DFT results

## low-density a-InGaZnO4 (ρ = 4.75 g/cm³), Ga atom (bonded to 4 O; 3.68 Å from the defect) at an O vacancy holding one H (charge +1; as H on metal; the missing O was bonded to 3 In; nearest metals In at 2.2 Å, In at 2.2 Å, In at 3.0 Å, Zn at 3.2 Å and In at 3.7 Å)
r²SCAN results
remark: not checked against measurements; a learned potential made the glass; without the cell's charged background, about 0.2 eV higher per unit of positive charge; with the core hole its sign may differ
initial-state Ga 1s binding-energy shift (relative to its element's mean in the defect-free film): 0.16 eV
initial-state Ga 1s binding-energy shift (relative to the same atom without the defect): 0.13 eV